Simulation summary

PBEsol0 gives SnSSe (C2/m) a calculated smallest direct gap of 2.222 eV.
LAK gives Al2YSc4N7 (R3m) (at a pressure of 16 GPa) a calculated smallest direct gap of 1.496 eV.
HSE06@PBE gives Cd2Y2KCsN4 (I-42m) (under biaxial strain of +1.6% in the (001) plane) a calculated smallest direct gap of 1.961 eV.
HSE06 predicts that TiO2 (Pca21) (at 6 GPa) has a calculated smallest direct gap of 4.331 eV. In the lab, TiO2 (anatase, I41/amd) at ambient pressure shows a smallest direct gap of 3.5 eV.